Simulation summary

compound; symmetry; method; result; experiment
sodium hexafluorohafnate (Na2HfF6); No. 15; DFT (r2SCAN); atomic volume 12.0 Å3/atom; -
Cs2SbBr4; I4/mmm; r2SCAN+rVV10; "minimum plasma frequency over polarization directions 0.06 eV; α_sol (flat surface) 48 %; plasmonic quality factor −ε_1/ε_2 at 633 nm 0.00; reflectivity R(λ = 633 nm) 62 %"; -
RbLuO2; No. 166; DFT (r2SCAN); "mass density 7.47 g/cm^3; E_hull (compound itself excluded from the hull) -98 meV/atom; E_coh per atom 5.64 eV/atom"; density 7.6 g/cm³
CaCuSi; No. 194; r2SCAN+rVV10; net magnetization 0.07 μB per atom; -
Mg(BF4)F; No. 15; HSE06, on the structure from r2SCAN+rVV10; HSE06 electronic dielectric constant 1.81; -
Gd2CuCoO6; No. 148; r2SCAN+U; ΔH_f -2.38 eV/atom; -
half-Heusler LiMgSb; -; DFT (r2SCAN); maximum electron or hole effective mass over all directions 0.41 m₀; -
HgCdTi2O6; Pmn21; r2SCAN with independent particles and HSE06's gap, at 589 nm; "refractive-index anisotropy Δn at 589 nm (when below the direct energy gap) 0.003; real part of the refractive index at 589 nm (provided the direct gap exceeds the photon energy) 2.57"; -